Relaxed structures from a DFT study of In at the Σ9 (114)[1-10] symmetric tilt grain boundary in fcc Cu

They can include metastable forms and reference structures, such as a clean host or a free molecule. Learned potentials proposed many of the starting structures, and made any amorphous part.

A periodic cell (Cu215In), relaxed in r2SCAN with the first 32 atoms held:
216
Lattice="10.1135 0 0 5.0567 10.727 0 0 0 22.9923" pbc="T T T"
Cu 5.689 7.987 0.037
Cu 8.217 7.987 0.037
Cu 10.745 7.987 0.037
Cu 13.273 7.987 0.037
Cu 3.16 4.641 0.603
Cu 5.689 4.641 0.603
Cu 8.217 4.641 0.603
Cu 10.745 4.641 0.603
Cu 0.632 0.581 1.017
Cu 3.16 0.581 1.017
Cu 5.689 0.581 1.017
Cu 8.217 0.581 1.017
Cu 4.425 6.601 1.585
Cu 6.953 6.601 1.585
Cu 9.481 6.601 1.585
Cu 12.009 6.601 1.585
Cu 0.632 1.237 21.408
Cu 3.16 1.237 21.408
Cu 5.689 1.237 21.408
Cu 8.217 1.237 21.408
Cu 4.425 5.945 21.976
Cu 6.953 5.945 21.976
Cu 9.481 5.945 21.976
Cu 12.009 5.945 21.976
Cu 6.953 10.004 22.389
Cu 9.481 10.004 22.389
Cu 12.009 10.004 22.389
Cu 14.538 10.004 22.389
Cu 1.896 2.623 22.955
Cu 4.425 2.623 22.955
Cu 6.953 2.623 22.955
Cu 9.481 2.623 22.955
Cu 4.424 9.214 2.007
Cu 6.954 9.214 2.008
Cu 9.482 9.213 2.007
Cu 12.009 9.213 2.007
Cu 3.16 2.749 2.141
Cu 5.691 2.749 2.138
Cu 8.222 2.749 2.141
Cu 10.748 2.749 2.142
Cu 3.158 5.038 3.022
Cu 5.69 5.037 3.018
Cu 8.223 5.038 3.022
Cu 10.747 5.039 3.025
Cu 4.427 0.842 3.15
Cu 6.953 0.842 3.15
Cu 1.898 0.84 3.153
Cu 9.483 0.84 3.153
Cu 5.689 7.475 3.563
Cu 8.218 7.475 3.566
Cu 10.745 7.478 3.569
Cu 13.273 7.475 3.567
Cu 1.896 3.268 4.218
Cu 4.426 3.269 4.207
Cu 6.956 3.269 4.207
Cu 9.486 3.268 4.219
Cu 5.691 9.768 4.292
Cu 8.225 9.77 4.292
Cu 10.748 9.775 4.298
Cu 13.271 9.771 4.292
Cu 4.429 5.746 5.024
Cu 6.956 5.746 5.024
Cu 9.486 5.751 5.035
Cu 12.014 5.751 5.035
Cu 3.17 1.419 5.23
Cu 5.692 1.423 5.234
Cu 8.214 1.42 5.23
Cu 10.749 1.412 5.237
Cu 4.429 8.06 5.723
Cu 6.957 8.06 5.723
Cu 9.486 8.071 5.732
Cu 12.013 8.071 5.731
Cu 3.172 3.969 6.224
Cu 5.694 3.961 6.221
Cu 8.216 3.969 6.224
Cu 10.751 3.971 6.237
Cu 6.973 10.366 6.426
Cu 14.527 10.367 6.425
Cu 9.492 10.383 6.452
Cu 12.008 10.383 6.452
Cu 1.915 2.115 7.242
Cu 9.475 2.116 7.242
Cu 5.694 6.345 7.153
Cu 3.177 6.362 7.157
Cu 8.213 6.362 7.158
Cu 10.751 6.37 7.163
Cu 4.434 2.111 7.262
Cu 6.956 2.112 7.262
Cu 5.697 8.634 7.885
Cu 8.235 8.655 7.893
Cu 10.753 8.662 7.911
Cu 13.271 8.655 7.892
Cu 4.439 4.547 8.298
Cu 6.952 4.548 8.298
Cu 9.472 4.582 8.289
Cu 12.034 4.581 8.29
Cu 0.638 0.329 8.389
Cu 3.167 0.347 8.483
Cu 5.695 0.35 8.493
Cu 8.223 0.349 8.483
Cu 5.695 2.642 9.341
Cu 3.172 2.654 9.328
Cu 8.218 2.656 9.328
Cu 10.751 2.731 9.258
Cu 4.438 6.903 9.436
Cu 6.956 6.903 9.436
Cu 9.484 6.933 9.433
Cu 12.023 6.933 9.432
Cu 6.988 9.443 9.887
Cu 14.518 9.443 9.886
Cu 9.496 9.499 9.938
Cu 12.011 9.5 9.938
Cu 5.697 4.841 10.435
Cu 3.181 4.872 10.415
Cu 8.213 4.873 10.415
Cu 10.753 4.904 10.402
In 0.637 0.792 10.924
Cu 3.248 0.774 10.931
Cu 5.693 0.771 10.925
Cu 8.139 0.775 10.93
Cu 8.231 8.036 11.448
Cu 10.753 8.031 11.444
Cu 13.275 8.036 11.448
Cu 4.439 2.834 11.512
Cu 6.95 2.835 11.512
Cu 1.938 2.944 11.476
Cu 9.452 2.946 11.475
Cu 5.696 8.056 11.452
Cu 4.436 6.039 12.13
Cu 6.957 6.04 12.13
Cu 9.487 6.024 12.135
Cu 12.021 6.023 12.135
Cu 7.02 10.066 12.542
Cu 9.507 10.104 12.509
Cu 11.991 10.104 12.509
Cu 14.478 10.066 12.541
Cu 5.695 4.112 13.136
Cu 3.179 4.111 13.151
Cu 8.21 4.112 13.151
Cu 10.751 4.102 13.154
Cu 3.167 1.512 13.5
Cu 5.694 1.51 13.502
Cu 8.222 1.513 13.5
Cu 10.751 1.524 13.6
Cu 9.489 7.954 13.64
Cu 12.018 7.954 13.64
Cu 4.433 7.939 13.654
Cu 6.96 7.939 13.654
Cu 4.434 5.68 14.567
Cu 6.955 5.68 14.567
Cu 9.485 5.686 14.563
Cu 12.017 5.686 14.564
Cu 5.694 9.871 14.657
Cu 8.233 9.874 14.67
Cu 10.75 9.877 14.662
Cu 13.268 9.874 14.669
Cu 1.909 3.247 15.118
Cu 4.436 3.242 15.113
Cu 6.955 3.243 15.113
Cu 9.481 3.247 15.118
Cu 5.694 7.463 15.74
Cu 8.224 7.465 15.736
Cu 10.751 7.467 15.73
Cu 13.278 7.465 15.735
Cu 1.904 0.947 15.816
Cu 9.481 0.947 15.816
Cu 4.431 0.951 15.812
Cu 6.954 0.951 15.812
Cu 3.166 4.982 16.57
Cu 5.694 4.982 16.575
Cu 8.222 4.983 16.57
Cu 10.75 4.984 16.568
Cu 4.427 9.314 16.754
Cu 6.956 9.314 16.755
Cu 9.486 9.314 16.759
Cu 12.011 9.314 16.758
Cu 3.165 2.67 17.267
Cu 5.692 2.67 17.268
Cu 8.218 2.67 17.267
Cu 10.749 2.67 17.266
Cu 4.426 6.767 17.756
Cu 6.957 6.768 17.756
Cu 9.485 6.769 17.754
Cu 12.011 6.769 17.753
Cu 0.633 0.362 17.959
Cu 3.162 0.363 17.959
Cu 5.69 0.364 17.96
Cu 8.217 0.362 17.958
Cu 4.426 4.392 18.707
Cu 6.955 4.392 18.707
Cu 9.483 4.392 18.704
Cu 12.011 4.393 18.703
Cu 5.689 8.62 18.774
Cu 8.217 8.62 18.776
Cu 10.746 8.62 18.778
Cu 13.274 8.62 18.776
Cu 1.896 2.098 19.424
Cu 4.424 2.098 19.426
Cu 6.953 2.098 19.426
Cu 9.481 2.098 19.425
Cu 3.16 6.197 19.839
Cu 5.689 6.197 19.839
Cu 8.218 6.197 19.839
Cu 10.746 6.197 19.839
Cu 6.951 10.394 19.971
Cu 9.48 10.394 19.971
Cu 12.009 10.394 19.971
Cu 14.537 10.394 19.971
Cu 4.424 8.108 20.85
Cu 6.951 8.108 20.85
Cu 9.48 8.107 20.851
Cu 12.009 8.108 20.851
Cu 3.16 3.846 20.987
Cu 5.689 3.846 20.987
Cu 8.218 3.846 20.986
Cu 10.746 3.846 20.986

A periodic cell (Cu215In), relaxed in r2SCAN with the first 32 atoms held:
216
Lattice="10.1135 0 0 5.0567 10.727 0 0 0 22.9923" pbc="T T T"
Cu 5.689 7.987 0.037
Cu 8.217 7.987 0.037
Cu 10.745 7.987 0.037
Cu 13.273 7.987 0.037
Cu 3.16 4.641 0.603
Cu 5.689 4.641 0.603
Cu 8.217 4.641 0.603
Cu 10.745 4.641 0.603
Cu 0.632 0.581 1.017
Cu 3.16 0.581 1.017
Cu 5.689 0.581 1.017
Cu 8.217 0.581 1.017
Cu 4.425 6.601 1.585
Cu 6.953 6.601 1.585
Cu 9.481 6.601 1.585
Cu 12.009 6.601 1.585
Cu 0.632 1.237 21.408
Cu 3.16 1.237 21.408
Cu 5.689 1.237 21.408
Cu 8.217 1.237 21.408
Cu 4.425 5.945 21.976
Cu 6.953 5.945 21.976
Cu 9.481 5.945 21.976
Cu 12.009 5.945 21.976
Cu 6.953 10.004 22.389
Cu 9.481 10.004 22.389
Cu 12.009 10.004 22.389
Cu 14.538 10.004 22.389
Cu 1.896 2.623 22.955
Cu 4.425 2.623 22.955
Cu 6.953 2.623 22.955
Cu 9.481 2.623 22.955
Cu 4.425 9.214 2.009
Cu 6.954 9.215 2.006
Cu 9.483 9.215 2.009
Cu 12.011 9.214 2.014
Cu 3.163 2.747 2.135
Cu 5.693 2.746 2.135
Cu 8.216 2.746 2.135
Cu 10.746 2.747 2.136
Cu 3.16 5.035 3.025
Cu 5.691 5.035 3.014
Cu 8.216 5.035 3.015
Cu 10.747 5.036 3.025
Cu 1.897 0.84 3.154
Cu 4.427 0.842 3.156
Cu 6.954 0.844 3.16
Cu 9.481 0.842 3.157
Cu 5.691 7.477 3.562
Cu 8.215 7.477 3.562
Cu 10.745 7.476 3.571
Cu 13.274 7.476 3.571
Cu 1.898 3.253 4.201
Cu 4.436 3.257 4.197
Cu 6.954 3.264 4.21
Cu 9.472 3.257 4.198
Cu 5.693 9.77 4.295
Cu 8.218 9.77 4.295
Cu 10.747 9.774 4.301
Cu 13.277 9.774 4.301
Cu 4.442 5.744 5.02
Cu 6.956 5.737 5.022
Cu 9.47 5.745 5.02
Cu 12.013 5.743 5.037
Cu 3.167 1.413 5.245
Cu 10.746 1.413 5.246
Cu 5.693 1.422 5.254
Cu 8.219 1.422 5.254
Cu 6.957 8.044 5.731
Cu 4.442 8.066 5.723
Cu 9.472 8.066 5.723
Cu 12.014 8.07 5.73
Cu 3.197 3.937 6.187
Cu 10.719 3.938 6.187
Cu 5.701 3.954 6.234
Cu 8.213 3.955 6.234
Cu 6.958 10.346 6.443
Cu 9.487 10.365 6.449
Cu 14.542 10.366 6.448
Cu 12.014 10.377 6.452
Cu 3.228 6.393 7.127
Cu 10.689 6.394 7.128
Cu 5.713 6.322 7.173
Cu 8.203 6.323 7.173
Cu 1.903 2.062 7.272
Cu 4.434 2.102 7.287
Cu 6.959 2.113 7.29
Cu 9.485 2.103 7.287
Cu 5.693 8.601 7.91
Cu 8.23 8.602 7.91
Cu 10.757 8.646 7.911
Cu 13.279 8.646 7.911
Cu 4.501 4.521 8.354
Cu 6.96 4.52 8.354
Cu 9.418 4.523 8.353
In 12.017 4.581 8.385
Cu 0.638 0.296 8.469
Cu 3.167 0.295 8.469
Cu 5.694 0.332 8.478
Cu 8.226 0.333 8.477
Cu 3.213 2.538 9.407
Cu 10.705 2.54 9.407
Cu 5.709 2.601 9.391
Cu 8.209 2.602 9.39
Cu 4.432 6.862 9.508
Cu 6.961 6.858 9.499
Cu 9.489 6.864 9.508
Cu 12.017 6.992 9.564
Cu 6.961 9.449 9.899
Cu 9.494 9.461 9.907
Cu 12.018 9.497 9.922
Cu 14.541 9.461 9.907
Cu 5.712 4.754 10.527
Cu 8.213 4.755 10.527
Cu 3.224 4.706 10.609
Cu 10.7 4.708 10.61
Cu 0.642 0.658 10.909
Cu 3.163 0.657 10.909
Cu 5.692 0.688 10.905
Cu 8.227 0.689 10.905
Cu 5.698 8.128 11.491
Cu 8.224 8.128 11.491
Cu 10.75 8.136 11.505
Cu 13.285 8.135 11.505
Cu 1.903 2.671 11.584
Cu 4.437 2.671 11.599
Cu 6.959 2.692 11.585
Cu 9.482 2.672 11.598
Cu 4.445 6.112 12.126
Cu 6.962 6.104 12.116
Cu 9.479 6.112 12.126
Cu 12.019 6.102 12.112
Cu 6.958 10.148 12.562
Cu 9.489 10.156 12.558
Cu 12.015 10.162 12.555
Cu 14.54 10.155 12.557
Cu 3.165 4.12 13.103
Cu 5.694 4.129 13.091
Cu 8.223 4.13 13.091
Cu 10.753 4.12 13.103
Cu 3.165 1.505 13.559
Cu 5.695 1.51 13.558
Cu 8.221 1.51 13.557
Cu 10.751 1.505 13.559
Cu 4.434 7.988 13.675
Cu 6.96 7.98 13.671
Cu 9.487 7.988 13.675
Cu 12.017 7.986 13.673
Cu 4.43 5.692 14.539
Cu 6.959 5.691 14.537
Cu 9.488 5.692 14.54
Cu 12.015 5.693 14.536
Cu 5.695 9.889 14.692
Cu 8.222 9.89 14.692
Cu 10.752 9.892 14.69
Cu 13.279 9.892 14.69
Cu 1.902 3.26 15.095
Cu 4.432 3.261 15.091
Cu 6.959 3.262 15.088
Cu 9.485 3.26 15.091
Cu 5.695 7.462 15.743
Cu 8.222 7.462 15.744
Cu 10.751 7.463 15.742
Cu 13.279 7.463 15.742
Cu 1.9 0.967 15.83
Cu 4.428 0.967 15.829
Cu 6.957 0.968 15.828
Cu 9.485 0.966 15.829
Cu 3.165 4.992 16.552
Cu 5.694 4.992 16.553
Cu 8.221 4.992 16.553
Cu 10.75 4.991 16.553
Cu 4.427 9.315 16.767
Cu 6.956 9.315 16.768
Cu 9.485 9.316 16.767
Cu 12.013 9.316 16.768
Cu 3.164 2.683 17.26
Cu 5.692 2.683 17.259
Cu 8.22 2.683 17.259
Cu 10.748 2.683 17.26
Cu 4.427 6.767 17.759
Cu 6.955 6.767 17.76
Cu 9.484 6.767 17.759
Cu 12.012 6.768 17.759
Cu 0.633 0.37 17.963
Cu 3.161 0.371 17.963
Cu 5.69 0.371 17.963
Cu 8.218 0.371 17.963
Cu 4.426 4.396 18.697
Cu 6.955 4.396 18.697
Cu 9.483 4.396 18.697
Cu 12.012 4.396 18.696
Cu 5.688 8.62 18.781
Cu 8.217 8.62 18.781
Cu 10.745 8.62 18.781
Cu 13.274 8.62 18.781
Cu 1.897 2.104 19.424
Cu 4.425 2.104 19.424
Cu 6.953 2.103 19.423
Cu 9.482 2.104 19.424
Cu 3.16 6.195 19.841
Cu 5.689 6.195 19.841
Cu 8.217 6.195 19.841
Cu 10.746 6.195 19.841
Cu 6.952 10.395 19.972
Cu 9.48 10.396 19.972
Cu 12.009 10.395 19.972
Cu 14.537 10.395 19.972
Cu 4.423 8.108 20.853
Cu 6.952 8.108 20.853
Cu 9.48 8.108 20.853
Cu 12.008 8.108 20.853
Cu 3.161 3.847 20.985
Cu 5.69 3.848 20.984
Cu 8.218 3.847 20.984
Cu 10.747 3.847 20.984

A periodic cell (Cu215In), relaxed in r2SCAN with the first 32 atoms held:
216
Lattice="10.1135 0 0 5.0567 10.727 0 0 0 22.9923" pbc="T T T"
Cu 5.689 7.987 0.037
Cu 8.217 7.987 0.037
Cu 10.745 7.987 0.037
Cu 13.273 7.987 0.037
Cu 3.16 4.641 0.603
Cu 5.689 4.641 0.603
Cu 8.217 4.641 0.603
Cu 10.745 4.641 0.603
Cu 0.632 0.581 1.017
Cu 3.16 0.581 1.017
Cu 5.689 0.581 1.017
Cu 8.217 0.581 1.017
Cu 4.425 6.601 1.585
Cu 6.953 6.601 1.585
Cu 9.481 6.601 1.585
Cu 12.009 6.601 1.585
Cu 0.632 1.237 21.408
Cu 3.16 1.237 21.408
Cu 5.689 1.237 21.408
Cu 8.217 1.237 21.408
Cu 4.425 5.945 21.976
Cu 6.953 5.945 21.976
Cu 9.481 5.945 21.976
Cu 12.009 5.945 21.976
Cu 6.953 10.004 22.389
Cu 9.481 10.004 22.389
Cu 12.009 10.004 22.389
Cu 14.538 10.004 22.389
Cu 1.896 2.623 22.955
Cu 4.425 2.623 22.955
Cu 6.953 2.623 22.955
Cu 9.481 2.623 22.955
Cu 4.425 9.215 2.007
Cu 6.954 9.214 2.004
Cu 9.482 9.216 2.007
Cu 12.01 9.217 2.01
Cu 3.165 2.749 2.141
Cu 5.693 2.749 2.142
Cu 8.217 2.749 2.142
Cu 10.745 2.749 2.141
Cu 3.164 5.037 3.019
Cu 5.692 5.037 3.023
Cu 8.215 5.038 3.023
Cu 10.743 5.037 3.019
Cu 1.897 0.844 3.15
Cu 4.428 0.843 3.156
Cu 6.954 0.844 3.16
Cu 9.48 0.843 3.156
Cu 5.691 7.476 3.562
Cu 8.216 7.476 3.563
Cu 10.745 7.478 3.562
Cu 13.275 7.478 3.562
Cu 1.898 3.272 4.209
Cu 4.43 3.269 4.216
Cu 6.955 3.268 4.222
Cu 9.479 3.269 4.216
Cu 5.694 9.772 4.286
Cu 8.216 9.772 4.287
Cu 10.748 9.772 4.301
Cu 13.276 9.772 4.3
Cu 4.429 5.747 5.028
Cu 9.484 5.747 5.028
Cu 12.013 5.747 5.02
Cu 6.957 5.752 5.036
Cu 3.161 1.425 5.233
Cu 5.692 1.419 5.249
Cu 8.22 1.419 5.248
Cu 10.751 1.425 5.233
Cu 4.44 8.058 5.715
Cu 6.957 8.065 5.729
Cu 9.473 8.059 5.715
Cu 12.014 8.058 5.721
Cu 3.162 3.971 6.225
Cu 5.692 3.977 6.237
Cu 8.223 3.977 6.237
Cu 10.753 3.971 6.224
Cu 6.957 10.379 6.435
Cu 9.466 10.376 6.43
Cu 14.561 10.376 6.43
Cu 12.014 10.373 6.455
Cu 3.162 6.331 7.16
Cu 10.756 6.332 7.161
Cu 5.691 6.355 7.175
Cu 8.228 6.356 7.175
Cu 1.902 2.118 7.261
Cu 4.417 2.134 7.257
Cu 6.959 2.127 7.266
Cu 9.501 2.134 7.257
Cu 10.697 8.629 7.833
Cu 13.338 8.628 7.833
Cu 5.715 8.647 7.904
Cu 8.206 8.648 7.904
Cu 4.427 4.548 8.32
Cu 9.494 4.549 8.32
Cu 12.017 4.515 8.316
Cu 6.96 4.559 8.316
Cu 5.635 0.384 8.444
Cu 8.283 0.383 8.444
Cu 0.656 0.343 8.473
Cu 3.148 0.344 8.473
Cu 3.171 2.626 9.349
Cu 10.748 2.625 9.349
Cu 5.696 2.654 9.342
Cu 8.222 2.654 9.342
Cu 12.019 6.792 9.446
Cu 4.436 6.893 9.462
Cu 6.961 6.904 9.463
Cu 9.486 6.896 9.462
Cu 4.504 9.489 9.935
Cu 6.961 9.492 9.941
Cu 9.417 9.492 9.935
In 12.017 9.456 9.926
Cu 3.173 4.803 10.466
Cu 5.701 4.824 10.454
Cu 8.221 4.824 10.454
Cu 10.749 4.804 10.466
Cu 0.647 0.754 10.918
Cu 3.155 0.754 10.918
Cu 5.654 0.801 10.94
Cu 8.262 0.801 10.94
Cu 1.902 2.785 11.529
Cu 4.422 2.806 11.525
Cu 6.959 2.799 11.523
Cu 9.496 2.807 11.525
Cu 5.71 8.045 11.474
Cu 8.211 8.045 11.474
Cu 10.704 8 11.527
Cu 13.33 7.999 11.527
Cu 4.45 6.021 12.144
Cu 6.962 6.036 12.138
Cu 9.473 6.021 12.144
Cu 12.018 6.027 12.14
Cu 6.957 10.117 12.507
Cu 9.481 10.115 12.51
Cu 14.545 10.114 12.509
Cu 12.013 10.176 12.567
Cu 3.164 4.1 13.131
Cu 5.696 4.097 13.131
Cu 8.221 4.097 13.132
Cu 10.753 4.1 13.132
Cu 3.165 1.503 13.507
Cu 5.689 1.517 13.518
Cu 8.227 1.516 13.519
Cu 10.751 1.503 13.508
Cu 4.446 7.956 13.67
Cu 6.96 7.961 13.661
Cu 9.475 7.956 13.67
Cu 12.017 7.968 13.663
Cu 4.43 5.677 14.562
Cu 6.959 5.679 14.558
Cu 9.488 5.676 14.562
Cu 12.016 5.681 14.559
Cu 5.697 9.884 14.658
Cu 8.218 9.885 14.658
Cu 10.742 9.879 14.666
Cu 13.287 9.879 14.666
Cu 1.902 3.245 15.107
Cu 4.429 3.244 15.108
Cu 6.958 3.246 15.111
Cu 9.488 3.244 15.108
Cu 5.697 7.457 15.744
Cu 8.22 7.457 15.744
Cu 10.75 7.459 15.74
Cu 13.281 7.459 15.74
Cu 1.9 0.954 15.812
Cu 4.426 0.953 15.813
Cu 6.957 0.951 15.809
Cu 9.487 0.953 15.813
Cu 3.165 4.982 16.569
Cu 5.694 4.982 16.569
Cu 8.221 4.982 16.569
Cu 10.751 4.981 16.568
Cu 4.43 9.314 16.752
Cu 6.956 9.316 16.752
Cu 9.482 9.314 16.751
Cu 12.012 9.313 16.75
Cu 3.163 2.671 17.264
Cu 5.691 2.669 17.263
Cu 8.22 2.669 17.263
Cu 10.748 2.671 17.264
Cu 4.427 6.764 17.759
Cu 6.956 6.764 17.761
Cu 9.484 6.764 17.759
Cu 12.012 6.765 17.757
Cu 0.632 0.363 17.957
Cu 3.161 0.363 17.957
Cu 5.689 0.361 17.955
Cu 8.217 0.361 17.955
Cu 4.427 4.39 18.704
Cu 6.955 4.39 18.704
Cu 9.483 4.39 18.704
Cu 12.012 4.391 18.705
Cu 5.689 8.62 18.774
Cu 8.217 8.62 18.774
Cu 10.745 8.62 18.773
Cu 13.273 8.621 18.773
Cu 1.896 2.098 19.424
Cu 4.424 2.097 19.424
Cu 6.953 2.096 19.423
Cu 9.481 2.097 19.423
Cu 3.16 6.195 19.84
Cu 5.689 6.194 19.841
Cu 8.218 6.194 19.841
Cu 10.746 6.195 19.84
Cu 6.951 10.393 19.97
Cu 9.48 10.394 19.97
Cu 12.008 10.393 19.97
Cu 14.536 10.393 19.97
Cu 4.423 8.108 20.85
Cu 6.952 8.108 20.85
Cu 9.48 8.108 20.85
Cu 12.008 8.108 20.849
Cu 3.162 3.845 20.986
Cu 5.69 3.845 20.986
Cu 8.218 3.845 20.987
Cu 10.746 3.845 20.986

A slab (Cu215In), relaxed in r2SCAN with the first 32 atoms held:
216
Lattice="10.1135 0 0 5.0567 10.727 0 0 0 35.8" pbc="T T F"
Cu 0.633 1.252 16.306
Cu 3.161 1.252 16.306
Cu 5.69 1.252 16.306
Cu 8.218 1.252 16.306
Cu 4.426 5.955 16.878
Cu 6.954 5.955 16.878
Cu 9.482 5.955 16.878
Cu 12.01 5.955 16.878
Cu 6.954 10.02 17.302
Cu 9.482 10.02 17.302
Cu 12.01 10.02 17.302
Cu 14.539 10.02 17.302
Cu 1.897 2.639 17.849
Cu 4.426 2.639 17.849
Cu 6.954 2.639 17.849
Cu 9.482 2.639 17.849
Cu 5.69 8.003 17.95
Cu 8.218 8.003 17.95
Cu 10.746 8.003 17.95
Cu 13.274 8.003 17.95
Cu 3.161 4.656 18.496
Cu 5.69 4.656 18.496
Cu 8.218 4.656 18.496
Cu 10.746 4.656 18.496
Cu 0.633 0.592 18.92
Cu 3.161 0.592 18.92
Cu 5.69 0.592 18.92
Cu 8.218 0.592 18.92
Cu 4.426 6.616 19.492
Cu 6.954 6.616 19.492
Cu 9.482 6.616 19.492
Cu 12.01 6.616 19.492
Cu 5.682 8.277 6.5
Cu 8.21 8.277 6.5
Cu 10.739 8.277 6.5
Cu 13.267 8.277 6.5
Cu 4.418 6.104 6.95
Cu 6.947 6.104 6.949
Cu 9.475 6.104 6.949
Cu 12.003 6.104 6.95
Cu 6.946 10.294 7.475
Cu 9.474 10.293 7.475
Cu 12.003 10.293 7.476
Cu 14.531 10.293 7.476
Cu 3.153 4.06 7.904
Cu 5.681 4.061 7.904
Cu 8.21 4.06 7.904
Cu 10.738 4.06 7.904
Cu 4.417 8.009 8.54
Cu 6.945 8.009 8.54
Cu 9.474 8.009 8.541
Cu 12.002 8.009 8.541
Cu 3.152 1.515 8.579
Cu 5.681 1.515 8.579
Cu 8.21 1.515 8.579
Cu 10.738 1.514 8.58
Cu 4.416 5.663 9.337
Cu 6.945 5.663 9.337
Cu 9.473 5.663 9.337
Cu 12.001 5.663 9.337
Cu 5.683 9.896 9.59
Cu 8.211 9.896 9.589
Cu 10.739 9.896 9.589
Cu 13.268 9.896 9.59
Cu 1.889 3.263 9.946
Cu 4.417 3.264 9.946
Cu 6.946 3.264 9.946
Cu 9.474 3.264 9.946
Cu 5.682 7.437 10.585
Cu 8.211 7.437 10.585
Cu 10.739 7.436 10.585
Cu 13.267 7.437 10.585
Cu 1.893 0.963 10.775
Cu 4.421 0.964 10.774
Cu 6.95 0.964 10.774
Cu 9.478 0.963 10.775
Cu 3.155 5.004 11.399
Cu 5.683 5.005 11.398
Cu 8.212 5.005 11.398
Cu 10.74 5.004 11.399
Cu 4.422 9.293 11.661
Cu 6.951 9.293 11.661
Cu 9.479 9.293 11.661
Cu 12.007 9.293 11.661
Cu 3.16 2.7 12.144
Cu 5.688 2.7 12.144
Cu 8.217 2.7 12.143
Cu 10.745 2.7 12.143
Cu 4.423 6.779 12.631
Cu 6.952 6.779 12.631
Cu 9.48 6.779 12.632
Cu 12.008 6.779 12.632
Cu 0.633 0.368 12.876
Cu 3.162 0.368 12.876
Cu 5.69 0.368 12.875
Cu 8.218 0.368 12.876
Cu 4.426 4.416 13.567
Cu 6.954 4.416 13.567
Cu 9.482 4.416 13.567
Cu 12.011 4.416 13.567
Cu 5.69 8.622 13.688
Cu 8.219 8.623 13.688
Cu 10.747 8.622 13.688
Cu 13.276 8.622 13.688
Cu 1.899 2.12 14.314
Cu 4.427 2.12 14.315
Cu 6.956 2.12 14.314
Cu 9.484 2.119 14.314
Cu 3.163 6.21 14.731
Cu 5.691 6.211 14.73
Cu 8.219 6.21 14.731
Cu 10.747 6.21 14.732
Cu 6.957 10.402 14.882
Cu 9.485 10.402 14.882
Cu 12.013 10.402 14.882
Cu 14.542 10.402 14.882
Cu 4.426 8.118 15.766
Cu 6.954 8.118 15.766
Cu 9.482 8.118 15.766
Cu 12.01 8.118 15.766
Cu 3.16 3.863 15.871
Cu 5.688 3.864 15.87
Cu 8.216 3.863 15.871
Cu 10.745 3.863 15.871
Cu 4.425 9.227 19.929
Cu 6.954 9.227 19.928
Cu 9.482 9.227 19.926
Cu 12.009 9.227 19.927
Cu 3.162 2.755 20.03
Cu 5.689 2.755 20.033
Cu 8.217 2.756 20.031
Cu 10.746 2.756 20.031
Cu 3.163 5.039 20.914
Cu 5.692 5.038 20.915
Cu 8.22 5.039 20.915
Cu 10.748 5.04 20.915
Cu 4.424 0.848 21.069
Cu 6.955 0.849 21.069
Cu 1.897 0.85 21.07
Cu 9.483 0.851 21.071
Cu 5.691 7.484 21.485
Cu 8.22 7.482 21.485
Cu 10.748 7.483 21.484
Cu 13.276 7.482 21.484
Cu 1.896 3.259 22.108
Cu 4.423 3.258 22.11
Cu 6.955 3.258 22.11
Cu 9.483 3.26 22.108
Cu 5.689 9.783 22.231
Cu 8.218 9.781 22.23
Cu 10.745 9.78 22.231
Cu 13.273 9.781 22.229
Cu 4.424 5.729 22.921
Cu 6.955 5.729 22.921
Cu 9.483 5.728 22.924
Cu 12.009 5.728 22.923
Cu 3.156 1.417 23.173
Cu 5.686 1.416 23.167
Cu 8.217 1.417 23.172
Cu 10.743 1.418 23.177
Cu 4.425 8.065 23.651
Cu 6.951 8.065 23.651
Cu 9.48 8.063 23.651
Cu 12.009 8.063 23.651
Cu 3.155 3.925 24.139
Cu 5.686 3.927 24.134
Cu 8.217 3.925 24.139
Cu 10.743 3.923 24.143
Cu 6.947 10.369 24.402
Cu 9.476 10.371 24.401
Cu 12.003 10.371 24.401
Cu 14.531 10.369 24.402
Cu 3.158 6.327 25.017
Cu 5.685 6.325 25.016
Cu 8.212 6.328 25.018
Cu 10.742 6.327 25.022
Cu 1.888 2.069 25.231
Cu 4.417 2.072 25.217
Cu 6.944 2.072 25.217
Cu 9.475 2.069 25.231
Cu 5.681 8.63 25.846
Cu 8.212 8.63 25.843
Cu 10.737 8.629 25.842
Cu 13.262 8.629 25.843
Cu 4.419 4.53 26.204
Cu 6.945 4.53 26.204
Cu 9.472 4.541 26.207
Cu 12.006 4.541 26.207
Cu 0.622 0.299 26.485
Cu 3.146 0.299 26.473
Cu 5.678 0.301 26.467
Cu 8.211 0.299 26.472
Cu 4.417 6.875 27.204
Cu 6.944 6.875 27.206
Cu 9.471 6.887 27.215
Cu 12.002 6.887 27.214
Cu 3.149 2.648 27.266
Cu 5.68 2.646 27.262
Cu 8.211 2.648 27.266
Cu 10.737 2.656 27.27
Cu 6.968 9.37 27.892
Cu 9.482 9.416 27.893
Cu 11.989 9.416 27.893
Cu 14.503 9.37 27.892
Cu 3.156 4.948 28.317
Cu 5.681 4.945 28.317
Cu 8.205 4.948 28.317
Cu 10.737 4.951 28.318
Cu 3.226 0.746 28.868
Cu 8.135 0.746 28.867
Cu 5.681 0.751 28.853
In 0.624 0.579 29.318
Cu 4.426 2.943 29.303
Cu 6.935 2.942 29.303
Cu 1.908 2.977 29.318
Cu 9.453 2.977 29.318
